monoclinic Fe-Ru-Ir compound Fe₂RuIr₈ [C2/m, no. 12] | MACE-MPA-0 (machine-learned potential) (remark: not the ground state) | shear modulus (Hill average) 197.9 GPa | Young's modulus (Hill average) 499.2 GPa | highest zone-centre vibration of the computed cell 196.9 cm⁻¹ | energy of mixing from Fe3Ir8 and Ru3Ir8 in the C2/m structure 1.124 meV/atom | Poisson's ratio (Hill average) 0.262 | longitudinal speed of sound in a polycrystal 5.702 km/s
Ta2Re4W [C2/m] | PET-OMAD-S (machine-learned potential) | formation energy -0.08 eV/atom
cubic Y-Rh compound YRh₇ [Fm3̄m, no. 225], neutral vacancy on the Y sublattice, 32-atom host supercell, Y-rich regime | PBEsol | formation energy 3.55 eV
Ga3Al2As3Sb2 [Imm2], neutral Al vacancy (next to 2 As and 2 Sb), 30-atom cell, from the pure elements | r2SCAN+D3(BJ) (remark: doubtful: it includes the strain energy of another functional's geometry) | formation energy 3.17 eV
La2SeSTe4, sheet | HSE06 | density of states within about 0.4 eV of the Fermi level 0.143 states/eV per atom
tetragonal La-Au-Bi compound LaAuBi₂ [P4/nmm, no. 129], Ag atom occupying an Au lattice site, substituted fraction x = 1/8 | HSE06 | density of states within about 0.4 eV of the Fermi level 0.288 states/eV per atom
monoclinic magnesium beryllium cadmium telluride (MgBeCd₂Te₄) [Cm, no. 8], (010) facet, 4.4 Å thick layer | PET-OMat-S (machine-learned potential) | surface energy 0.17 J/m2
fluorite-type In₂Pt, Co atom occupying an In lattice site, substituted fraction x = 1/16 | HSE06 | density of states within about 0.4 eV of the Fermi level 0.342 states/eV per atom | spin polarisation near the Fermi level 0.34 % | net spin moment of the cell 2.306 μB | largest spin moment on one atom 2.214 μB
tetragonal HfSrO₃, C atom occupying an O lattice site (6-fold site), substituted fraction x = 1/18 | r2SCAN+rVV10 | net spin moment of the cell 2 μB | largest spin moment on one atom 1.141 μB
trigonal Ge₂Bi₂S₅ [P3̄m1, no. 164], two-dimensional crystal, 2 monolayers | TPSS | ionization potential 5.76 eV
CsNiI3 [P63/mmc], (10-10) surface, 6.8 Å film | HSEsol (remark: not the ground state) | electron affinity 3.10 eV
tetragonal Sr-Ir-Sn compound Sr₃Ir₄Sn₄ [I4̄2m, no. 121], neutral vacancy on the Sn sublattice, 33-atom simulation cell | vdW-DF-C09 | density of states within about 0.4 eV of the Fermi level 0.540 states/eV per atom